Simulation summary

According to DFT-r2SCAN, ScAl2GaO6 (space group #146) (+2.25% shear strain between [1-100] and [0001]) (remark: doubtful) has a hole eff. mass (directional harmonic avg.) of 4.017 m0. According to optB88-vdW, VFe6Co5 (space group #65) (remark: doubtful) has a net spin moment of 1.86 μB/atom. At the DFT-PBE level, Co5Cu3 (space group P-6m2) shows a cell volume per atom of 11.3 Å3/atom. At the WC level, ordered BaZr0.5Ti0.5O3 (space group #25) (+1.5% uniaxial strain along [001]) shows a computed direct gap E_g,dir of 2.737 eV. At the DFT-PBE level, B2 CoAl (space group Pm-3m) shows a cell volume per atom of 11.7 Å3/atom. Measurements on unstrained FePd3 (Cu3Au type, Pm-3m) find an ordered moment of 2.86 μB (for Fe). According to DFT-PBE, FePd3 (space group #123) (on the lattice of FeCo3) has a D(E) averaged from about 0.2 eV below to about 0.2 eV above E_F of 0.909 states/eV per atom, an avg. Fermi velocity v_F of 4.291 10⁵ m/s, a spin polarization near E_F of 18.87 % and a maximum spin magnetic moment on a single atom of 2.369 μ_B. At the DFT-HSE06 level, alumotantite (AlTaO4) (-1% biaxial strain in the (001) plane) shows a computed direct gap E_g,dir of 4.963 eV. According to HSE06@PBE, ZnInAlS4 (space group I-4) (on the lattice of ZnGaAlS4) has a computed direct gap E_g,dir of 3.451 eV.